HSE run on ordered Sn0.5Ge1.5C [P3m1], under biaxial strain of -0.8% in the (0001) plane finished: calculated band gap = 0.00 eV
LDA run on Cu3SbS4 [P-43m], -1.2% uniaxial strain along [111] finished: density of states within about 0.2 eV of the Fermi level = 0.270 states/eV per atom
r²SCAN run on Ca2AuBi [Fm-3m], under biaxial strain of -0.75% in the (001) plane finished: lowest optical phonon at the zone centre (negative if imaginary) = 35.76 cm⁻¹
SevenNet-0 (machine-learned potential) run on MgNi2In [P63/mmc] finished: elastic constant C44 = 29.94 GPa, Poisson's ratio (Hill average) = 0.349, longitudinal speed of sound in a polycrystal = 4.619 km/s, transverse speed of sound in a polycrystal = 2.226 km/s, elastic Debye temperature = 299.8 K
r²SCAN+rVV10+SOC run on Sn3S2Se2Te2 [P3m1] finished: formation energy = -0.33 eV/atom
GGA-PBEsol run on SrCaRu2Si2 [P4mm] finished: calculated band gap = 0.00 eV
LDA run on dicobalt nitride [Pnnm], under biaxial strain of +0.8% in the (001) plane finished: density of states within about 0.2 eV of the Fermi level = 0.855 states/eV per atom, energy relative to the unstrained cell = 1.310 meV/atom, mean in-plane stress, positive in tension = 3.306 GPa
GGA-PBEsol run on Zn3TeS2 [I212121], +3% biaxial strain in the (001) plane finished: volume = 20.4 Å³/atom
GGA-PBEsol run on scandium orthoaluminate [R-3] finished: formation energy = -3.31 eV/atom
LDA run on ordered Ba0.5Ca0.5As [P-6m2] finished: lowest optical phonon at the zone centre (negative if imaginary) = 96.15 cm⁻¹
r²SCAN run on Rb3AuI4 [Cmmm] finished: mean electron effective mass = 0.46 m_e
HSE run on Ag2GeTe2S [Cmc21], at 1 GPa finished: calculated smallest direct gap = 0.961 eV